First-principles data

## Al4HfZrC5 in R3m, +1.2% biaxial strain in the (0001) plane
PBEsol results
cell length a: 3.361 angstrom
cell parameter along the c axis: 40.54 angstrom
ρ_calc: 5.498 g/cm3
average nearest-neighbour interatomic distance: 2.090 angstrom
shortest center-to-vertex distance in the Zr coordination polyhedron: 2.362 angstrom
d_max from Zr to its first coordination shell: 2.377 angstrom

## orthorhombic Ti2Ta2NbVC6 in Amm2, orthorhombic, -3% uniaxial strain along [001]
r2SCAN results
cell length a: 4.408 angstrom
cell parameter along the b axis: 4.420 angstrom
cell parameter along the c axis: 12.75 angstrom
ρ_calc: 9.007 g/cm3
average nearest-neighbour interatomic distance: 2.089 angstrom
shortest center-to-vertex distance in the Ta coordination polyhedron: 2.114 angstrom

## CuGaSi in P4/nmm, -3% biaxial strain in the (001) plane
PBE results
cell length a: 4.094 angstrom
cell parameter along the c axis: 5.741 angstrom
ρ_calc: 5.570 g/cm3
average nearest-neighbour interatomic distance: 2.477 angstrom
shortest center-to-vertex distance in the Si coordination polyhedron: 2.426 angstrom
d_max from Si to its first coordination shell: 2.579 angstrom

## KSrZrNbO6 in P4/nmm
r2SCAN results
cell length a: 5.773 angstrom
cell parameter along the c axis: 8.164 angstrom
ρ_calc: 4.966 g/cm3
average nearest-neighbour interatomic distance: 2.174 angstrom
shortest center-to-vertex distance in the K coordination polyhedron: 2.878 angstrom
d_max from K to its first coordination shell: 2.895 angstrom